First-principles data

| Crystal | System | Functional | Remark | Isotropic Al-27 hyperfine coupling of the atom with the most spin (charge state +1) [MHz] |
|---|---|---|---|---|
| V_O defect in the interface region of a-Al2O3 on a-SiO2 | interface 1, depth 4.4 Å into a-Al2O3, 3 aluminum neighbors | HSE06 | one site in one model; this method missed its lab check | 575.7 |